Simulation summary

- OH-terminated amorphous SiO2 (4.1 OH nm⁻²), reaction O-H* + AlMe2(OiPr) → O-AlMe(OiPr)* + CH4 (AlMe2(OiPr) = isopropoxodimethylaluminium) at a full inhibitor layer of acetic acid (bound by AcOH + OH* → C2H3O2* + H2O; 3.4 per nm²), 1.45 nm² supercell: ωB97M-V//r²SCAN+rVV10 (remark: not checked against measurements; an unconfirmed saddle; one patch of a glass that a learned potential made; the slab has a lower form) apparent barrier (transition state vs. separated reactants) -0.13 eV, ETS − EIS, with the adsorbed state as initial state (IS) 1.33 eV, ETS(inhibited) − ETS(uninhibited), each at its best site 0.81 eV